With r²SCAN, we obtain for Mg2Ni4Si3 [Cmce] an average Bader volume of Mg of 5.5 Å^3, an average Bader volume of Ni of 15.0 Å^3 and an average Bader volume of Si of 14.7 Å^3.
With r2SCAN+rVV10, we obtain for triclinic C<sub>11</sub>H<sub>15</sub>LaO<sub>10</sub> [#2] an average Bader volume of La of 17.6 Å^3, an average Bader volume of H of 4.6 Å^3, an average Bader volume of C of 8.7 Å^3 and an average Bader volume of O of 16.4 Å^3.
With r2SCAN+U, we obtain for Ba4Mn3AmO12 [R-3m] an average Bader volume of Ba of 22.5 Å^3, an average Bader volume of Mn of 6.6 Å^3, an average Bader volume of Am of 14.7 Å^3 and an average Bader volume of O of 12.8 Å^3.
Calculations on rhombohedral Zr-Fe-Co compound Zr<sub>3</sub>FeCo<sub>8</sub> [#160] with r²SCAN yield an average Bader volume of Zr of 13.4 Å^3, an average Bader volume of Fe of 13.5 Å^3 and an average Bader volume of Co of 13.4 Å^3.